Simulation summary

formula; space group; system; theory; remark; result
ScB₇N₈; Imm2; -; r2SCAN+rVV10; -; average DOS within approximately ±0.4 eV of the Fermi level 0.104 states/eV per atom
LiMgZnMn3O8; R3m; -; DFT-PBEsol; -; "average DOS within approximately ±0.4 eV of the Fermi level 0.237 states/eV per atom; spin polarization near EF -80.32 %; highest spin magnetic moment among all atomic sites 2.198 Bohr magnetons"
ZrNbN₂; Imma; -0.5% uniaxial strain parallel to [100]; DFT-PBEsol; -; "average DOS within approximately ±0.4 eV of the Fermi level 0.382 states/eV per atom; E_strained − E_unstrained 0.340 meV per atom; uniaxial stress (+ tensile, − compressive) -1.893 GPa"
GaIn₂As₃; Cmcm; at a pressure of 3 GPa; DFT-PBEsol; -; average DOS within approximately ±0.4 eV of the Fermi level 0.448 states/eV per atom
Sr₃Zr₂NbO₉; P-3m1; +2.25% uniaxial strain parallel to [11-20]; DFT (r2SCAN); -; "average DOS within approximately ±0.4 eV of the Fermi level 0.202 states/eV per atom; E_strained − E_unstrained 3.807 meV per atom; uniaxial stress (+ tensile, − compressive) 4.435 GPa"
TiVO₄; P2₁/c; -0.5% (001) biaxial strain; DFT-PBEsol; -; "average DOS within approximately ±0.4 eV of the Fermi level 0.447 states/eV per atom; spin polarization near EF 77.12 %; highest spin magnetic moment among all atomic sites 0.907 Bohr magnetons; E_strained − E_unstrained 0.752 meV per atom; mean in-plane normal stress in the tension-positive convention -2.050 GPa"
HfCrN2; P-6; on the lattice of HfMoN2; DFT-PBEsol; -; average DOS within approximately ±0.4 eV of the Fermi level 0.517 states/eV per atom
Re3CuZn4; Im-3m; -; DFT-PBE; -; average DOS within approximately ±0.4 eV of the Fermi level 0.830 states/eV per atom
LaTe₂; P4/nmm; -; DFT (LDA); -; average DOS within approximately ±0.4 eV of the Fermi level 0.203 states/eV per atom
ZrP₅; Cmcm; -; DFT (LDA); -; average DOS within approximately ±0.4 eV of the Fermi level 0.358 states/eV per atom
Au3Cu3Sn5Bi; P3m1; +1.6% biaxial strain in the (0001) plane; DFT-PBEsol; -; "average DOS within approximately ±0.4 eV of the Fermi level 0.369 states/eV per atom; E_strained − E_unstrained 4.905 meV per atom; mean in-plane normal stress in the tension-positive convention 2.449 GPa"
MgCr₆Al₂GaAs₃; P-6m2; under biaxial strain of +1% in the (0001) plane, other dimensions fixed; DFT (LDA); -; average DOS within approximately ±0.4 eV of the Fermi level 0.773 states/eV per atom
Mo₂Si₅C₇; R3m; -; DFT-PBE; -; average DOS within approximately ±0.4 eV of the Fermi level 0.269 states/eV per atom
Ge₃Ga₂Se₆; R3m; -; MS2; -; average DOS within approximately ±0.4 eV of the Fermi level 0.206 states/eV per atom
delta-MoN; P6₃mc; -3% uniaxial strain parallel to [1-100]; DFT-PBEsol; doubtful: the cells may differ in a second way, such as a distortion that only some of them made, so their differences needn't come from the stated change; "average DOS within approximately ±0.4 eV of the Fermi level 0.427 states/eV per atom; E_strained − E_unstrained 14.57 meV per atom; uniaxial stress (+ tensile, − compressive) -15.11 GPa"
Mn₂AlO₄; Imma; -; DFT-PBE; -; "average DOS within approximately ±0.4 eV of the Fermi level 0.360 states/eV per atom; highest spin magnetic moment among all atomic sites 3.572 Bohr magnetons"
ordered Ta₁.₆Nb₀.₄Ge; C2/m; -; DFT-PBE; doubtful: the cells may differ in a second way, such as a distortion that only some of them made, so their differences needn't come from the stated change; average DOS within approximately ±0.4 eV of the Fermi level 0.492 states/eV per atom
BaCuFeAs₂; F222; using the BaAgFeAs₂ cell parameters; DFT-PBE; -; "average DOS within approximately ±0.4 eV of the Fermi level 0.462 states/eV per atom; highest spin magnetic moment among all atomic sites 2.787 Bohr magnetons"
CrTiHfN3; P3m1; -; PW91; -; "average DOS within approximately ±0.4 eV of the Fermi level 0.326 states/eV per atom; highest spin magnetic moment among all atomic sites 2.057 Bohr magnetons"
HfVO₄; Pmc2₁; -0.5% uniaxial strain parallel to [001]; DFT-PBE; -; "average DOS within approximately ±0.4 eV of the Fermi level 0.189 states/eV per atom; spin polarization near EF 82.94 %; highest spin magnetic moment among all atomic sites 1.131 Bohr magnetons"
RbTeSeO₆; Imma; -; DFT-PBE; -; average DOS within approximately ±0.4 eV of the Fermi level 0.093 states/eV per atom
MnNiP; Pnma; -; optB86b-vdW; -; "average DOS within approximately ±0.4 eV of the Fermi level 0.653 states/eV per atom; spin polarization near EF -45.52 %; highest spin magnetic moment among all atomic sites 1.911 Bohr magnetons"
FeCoO₂; P3m1; +1.5% uniaxial strain parallel to [0001]; DFT-PBEsol; -; "average DOS within approximately ±0.4 eV of the Fermi level 0.992 states/eV per atom; spin polarization near EF -80.87 %; highest spin magnetic moment among all atomic sites 3.494 Bohr magnetons; E_strained − E_unstrained 0.485 meV per atom"
TaBi2SbO10; P4mm; at 1.5 GPa; DFT-PBEsol; -; average DOS within approximately ±0.4 eV of the Fermi level 0.220 states/eV per atom